Simulation summary

substrate-free HfO2 film 8 cation layers thick, cut parallel to the (-101) plane of the monoclinic P21/c crystal, 1×2 in-plane supercell, unpassivated; r2SCAN+rVV10 (remark: not checked against measurements; the k-mesh can miss a band edge); average ionization potential of the two surfaces 6.90 eV; electron affinity averaged over both surfaces 2.35 eV; theoretical band gap (counting any surface states) 4.55 eV
t-Hf0.5Zr0.5O2 (112) slab in vacuum (P42/nmc, 8 cation layers), Miller indices referred to a 3.6 × 3.6 × 5.2 Å cell, alternating Hf and Zr planes, 3 O replaced by NH per 37 Å² cell on each surface; HSE06 on r2SCAN+rVV10 geometries (remark: this method missed its lab check; sensitive to the arrangement of H; the k-mesh can miss a band edge); ionisation potential from the bulk valence band maximum averaged over the two faces 6.16 eV
a free-standing (100) film of 2 cation layers cut from antipolar orthorhombic (Pbca) ZrO2, indexed on a 10.1 × 5.3 × 5.1 Å cell, bare; one-shot HSE06 on r2SCAN+rVV10 orbitals and geometries (remark: not checked against measurements; the k-mesh can miss a band edge); average ionization potential of the two surfaces 8.22 eV; electron affinity averaged over both surfaces 2.92 eV; theoretical band gap (counting any surface states) 5.30 eV
6-cation-layer brookite TiO2(100) slab in vacuum, hkl for a 9.2 × 5.4 × 5.1 Å cell, surface substitution of 1 × (2 N for 3 O) per 28 Å² cell per side; one-shot HSE06 on r2SCAN+rVV10 orbitals and geometries (remark: this method missed its lab check; the k-mesh can miss a band edge); ionisation potential from the bulk valence band maximum averaged over the two faces 7.41 eV
substrate-free HfO2 film 6 cation layers thick, cut parallel to the (-111) plane of the monoclinic P21/c crystal, unpassivated, 44 Å² cell containing 2 La_Hf and 1 oxygen vacancy, dopants in the second cation layer from the surface; r2SCAN+rVV10 (remark: not checked against measurements; the k-mesh can miss a band edge); ionization energy of the surface near the dopants 6.01 eV; ionization energy I of the face farther from the dopants 6.84 eV; electron affinity of the surface near the dopants 2.82 eV; EEA at the face opposite the dopant side 3.65 eV; theoretical band gap (counting any surface states) 3.19 eV